Simulation summary

Zr$_{2}$P$_{3}$S (P4mm) was studied in r²SCAN, where its G-modulus equals 76 GPa and its tensile modulus equals 191 GPa. Within r²SCAN, Cu$_{2}$Al$_{2}$Te$_{3}$Se (C2) is found to have a highest principal lattice thermal conductivity (LTC) at 300 K from an r2SCAN phonon BTE calculation of 8.12 W/m·K. Within r²SCAN, the (111) surface plane of Hf$_{3}$TaN$_{2}$ (Cmcm) is found to have a surface energy σ of 2.58 J m⁻². Within r²SCAN, MgInF$_{5}$ (C2/c) is found to have a magnetic moment per atom of 0.00 μB/atom. Within r²SCAN, Fe$_{3}$CoGa (R-3m) is found to have a volumetric mass density of 8.33 g/cm3, a formation energy ΔE$_{cp}$ relative to the most competing phases of 38 meV per atom, an E$_{coh}$ of 4.45 eV/atom and a N(E$_{F}$) of 0.58 per eV per atom. Sc$_{5}$P$_{3}$ (P6$_{3}$/mcm) was studied in r²SCAN+rVV10, where its ω$_{p}$,mid/ω$_{p}$,max (principal values) equals 0.67, its planar-surface α$_{s}$ equals 53 %, its luminous transmittance in daylight (10 nm film) equals 44 %, its Q$_{LSP}$ (−ε′/ε″) at 633 nm equals 0.00, its spectral reflectance at 633 nm equals 43 % and its polarization-dependent reflectance difference (633 nm) equals 1 points. CaMnSb$_{2}$ (P4/nmm) was studied in r²SCAN, where its largest site-resolved magnetic moment equals 4.11 μ_B, its μ_0M_s equals 0.00 T, its abs((N_↑ − N_↓)/(N_↑ + N_↓)) at E$_{F}$ equals 0.00 % and its energy gain of the FM state over the most stable alternative spin configuration equals -314 meV per magnetic atom. Co$_{2}$ZnSi (P4/mmm) was studied in GGA-PBEsol, where its volumetric mass density equals 8.13 g/cm3, its formation energy ΔE$_{cp}$ relative to the most competing phases equals -14 meV per atom and its N(E$_{F}$) equals 0.53 per eV per atom. PbSe$_{2}$ (lead diselenide) (P-3m1) (gap: HSE06, wavelength: 365, period: 100, width: 30, height: 150) was studied in r²SCAN, with independent particles, where its refractive index n of the film at 365 nm equals 1.66 and its extinction coefficient k of the film at 365 nm equals 1.67. The (041) surface of Ca2GaN (Cmcm) was studied in r²SCAN, where its electron work function equals 2.86 eV. Within Boltzmann equation in r²SCAN+U, alpha-Cu3V2O8 (P-1) (remark: without scattering by spins) is found to have a lattice thermal conductivity anisotropy κ$_{max}$/κ$_{min}$ at 300 K (r2SCAN+U, BTE) of 2.82, a lowest directional κ$_{L}$ at 300 K (r2SCAN+U, phonon BTE) of 1.44 W/m·K, an average lattice thermal conductivity at 300 K from the Boltzmann transport equation with r2SCAN+U of 2.84 W/m·K and an average lattice thermal conductivity at 300 K for a grain size of 20 nm (r2SCAN+U) of 1.91 W/m·K. The (001) surface plane of MgPd$_{3}$Sn (C2/c) was studied in r²SCAN, where its electron work function equals 4.47 eV. Within r²SCAN, the (10-12) surface plane of Zr$_{2}$GeTe (P6$_{3}$/mmc) is found to have an electron work function of 3.32 eV. Within r²SCAN, Zn(N$_{3}$)$_{2}$ (zinc azide) (C2) is found to have a volumetric mass density of 2.52 g/cm3, a formation energy ΔE$_{cp}$ relative to the most competing phases of 415 meV per atom and an E$_{coh}$ of 3.92 eV/atom. SrScIO6 (P-31c) was studied in r²SCAN, where its average volume per atom equals 14.5 Å³ per atom. The (101) surface of Cd2ZnTe3 (Cc) was studied in r²SCAN+rVV10, where its surface energy σ equals 0.39 J m⁻². Within r²SCAN, VFe2AlB4 (Pmmm) is found to have an average volume per atom of 8.6 Å³ per atom. CaRhBi (Pnma) was studied in GGA-PBEsol, where its bulk modulus equals 80 GPa. Nb$_{2}$AuAl$_{3}$ (P6$_{3}$/mmc) was studied in rev-vdW-DF2, where its volumetric mass density equals 8.01 g/cm3, its formation energy ΔE$_{cp}$ relative to the most competing phases equals -48 meV per atom and its N(E$_{F}$) equals 0.38 per eV per atom. Within r²SCAN, SrAuZn$_{3}$ (I4mm) is found to have a heat of formation of -0.41 eV/atom. LuSnSbO6 (P312) was studied in GGA-PBEsol, where its bulk modulus equals 156 GPa. Within AMSET (r²SCAN's bands fitted to HSE06's, with spin-orbit coupling), Zn2TeSe (P-4m2) (temperature: 300, bands: hse06, carriers: electrons, doping: 19) is found to have an AMSET-predicted Seebeck coefficient α at 300 K for 10¹⁹ cm⁻³ electron doping of -101 uV/K, an AMSET power factor at 300 K and optimal electron doping of 6.8 μW/(cm K²), a (S²σ)_max along the best-performing axis (n-type, T = 300 K, AMSET) of 7.1 μW/(cm K²), an n-type power factor anisotropy at 300 K (AMSET, best-axis peak over worst-axis value at the same doping) of 1.1 and a peak dimensionless figure of merit for electron carriers at 300 K with an assumed phonon thermal conductivity κ$_{ph}$ of 0.17. Within r²SCAN, CrAl$_{3}$ (I4/mmm) is found to have a volumetric mass density of 3.75 g/cm3, a formation energy ΔE$_{cp}$ relative to the most competing phases of -68 meV per atom, an E$_{coh}$ of 3.77 eV/atom and a N(E$_{F}$) of 0.27 per eV per atom. Within r²SCAN with the coupling to phonons, Zr$_{5}$N$_{6}$ (C2/m) is found to have a γ (r2SCAN) of 11.63 mJ/(mol K²). Within AMSET without the carriers' screening of phonons (r²SCAN's bands fitted to HSE06's, with spin-orbit coupling), Cu2InAlTeS3 (P1) is found to have a fraction of hole scattering due to polar phonons in the pure crystal at 600 K of 95 %, a best-to-worst-axis S²σ ratio at 600 K from AMSET, at the hole concentration that maximises the best-axis S²σ of 1.1, a maximum p-type power factor along the best axis at 600 K from AMSET of 17.8 μW/(cm K²), an AMSET electrical conductivity at 600 K for a hole concentration of 10¹⁹ cm⁻³ of 17 S/cm and a hole drift mobility μ computed using AMSET at a carrier density of 10¹⁹ cm⁻³ and 600 K of 11 cm² V⁻¹ s⁻¹. CdIn2GeN4 (Pmn21) (temperature: 300, bands: hse06, carriers: holes, doping: 19) was studied in AMSET without the carriers' screening of phonons (r²SCAN's bands fitted to HSE06's, with spin-orbit coupling), where its p-type Seebeck coefficient S (10¹⁹ cm⁻³, 300 K, AMSET) equals 348 uV/K, its AMSET power factor S²σ at optimal hole doping at 300 K equals 9.7 μW/(cm K²), its maximum p-type power factor along the best axis at 300 K from AMSET equals 11.4 μW/(cm K²), its best-to-worst-axis S²σ ratio at 300 K from AMSET, at the hole concentration that maximises the best-axis S²σ equals 1.5 and its maximum p-type thermoelectric figure of merit at 300 K (assumed κ$_{L}$) equals 0.22. MnPdTeO$_{6}$ (P-31c) was studied in mBJ, where its calculated offset of the smallest direct gap above E$_{g}$ from the modified Becke–Johnson (mBJ) potential equals 0.04 eV. Ca$_{5}$GeSi$_{2}$ (I4/mcm) was studied in r²SCAN, where its heat of formation equals -0.63 eV/atom. Within r²SCAN, Ti$_{4}$O (P2/c) is found to have a volumetric mass density of 4.81 g/cm3, a formation energy ΔE$_{cp}$ relative to the most competing phases of 19 meV per atom, an E$_{coh}$ of 5.53 eV/atom and a N(E$_{F}$) of 0.67 per eV per atom. Within r²SCAN, the (100) surface plane of Sc$_{2}$ZrO$_{5}$ (Cmcm) is found to have a surface energy σ of 1.09 J m⁻². Within r²SCAN, intrinsic part, bands filled at 300 K, TaNiAl (Amm2) (remark: without its moments) is found to have a collinear spin Hall conductivity from r2SCAN with spins parallel to the spin current of 157 ħ/e S/cm and an intrinsic spin Hall conductivity calculated with r²SCAN of -277 ħ/e S/cm. Within r²SCAN, Hg3BeSe4 (I-42m) is found to have a fraction of the positive contribution to thermal expansion canceled by modes with negative Grüneisen parameters at 300 K (r2SCAN) of 25 %, a direction-averaged CLTE at 300 K (full QHA with r2SCAN) of 7.3 ppm/°C and an abs(mean α$_{L}$ − 17 × 10⁻⁶/K) at 300 K (r²SCAN) of 9.95 ppm/°C.